Simulation summary

C12H12BiBr3N2 (P-1, No. 2); r2SCAN+rVV10; bulk modulus divided by modulus of rigidity 2.17; compressional wave velocity 3.00 km s⁻¹; transverse speed of sound 1.60 km s⁻¹; mean sound velocity vm 1.79 km s⁻¹; θ_Debye 228 K; theoretical minimum κL 0.63 W/m-K
Y2AuGa8 (P4/mmm, No. 123); r2SCAN; R(450 nm) 67 %; R(550 nm) 68 %; R(633 nm) 66 %; R(650 nm) 66 %
Hf5Cu3 (P4/mmm, No. 123); r2SCAN; reflectance dip wavelength 620 nm; dip reflectivity R_dip 46 %
TiV2AuN (P4/mmm, No. 123); r2SCAN; unscreened Drude plasma frequency ħω_p 3.03 eV; lowest plasmon energy 11.80 eV; solar absorptance αs (opaque) 45 %; visible transmittance T_vis at a film thickness of 10 nm 18 %; mean imaginary part of the interband dielectric function from 800 to 2500 nm 27
TiVRuAl (F-43m, No. 216); r2SCAN + spin-orbit coupling; magnetic polarization J (spin only) 0.51 T
LaHoPdSe3 (P21/m, No. 11); r2SCAN shifted to the HSE06 gap (remark: 4f levels left out); calculated E_onset − Eg 0.73 eV; direct absorption onset at α = 10 μm⁻¹ 2.22 eV; α_dir(589 nm) 7.9 per μm; limiting efficiency of a 0.5-micrometre-thick solar cell based on the direct absorption spectrum 8.5 %
Rb3PrBi2Se6 (C2/m, No. 12); r2SCAN+rVV10; mean Bader basin volume V_Bader of Rb 28.6 Å^3; mean Bader basin volume V_Bader of Pr 21.1 Å^3; mean Bader basin volume V_Bader of Bi 24.1 Å^3; mean Bader basin volume V_Bader of Se 38.2 Å^3
Na2AgMnF8 (Cmmm); HSE06; calculated Eg (direct) 3.04 eV
RbTlNiCl6 (P312); r2SCAN+U+rVV10; minimum Ni–Cl interatomic distance 2.42 Å; minimum Tl–Cl interatomic distance 2.60 Å; minimum Rb–Cl interatomic distance 3.23 Å
GaAl5 (P-3m1, No. 164); r2SCAN; (ρλ)_max (worst transport axis) 6.00 ×10⁻¹⁶ Ω m²
KNa4GaO4 (Pbca, No. 61); r2SCAN; Vzz(K) -3.35 ×10²¹ V/m²; quadrupole asymmetry parameter for potassium 0.96; modulus of the potassium nuclear quadrupole coupling e²Qq/h 4.89 MHz; position of the highest-frequency peak in the potassium NQR spectrum 2.80 MHz; Vzz(Ga) -1.60 ×10²¹ V/m²; quadrupole asymmetry parameter for gallium 0.32
WTe2 (P-6m2); r2SCAN shifted to the HSE06 gap + spin-orbit coupling; ordinary refractive index at 589 nm 4.46; refractive index nc at 589 nm 3.30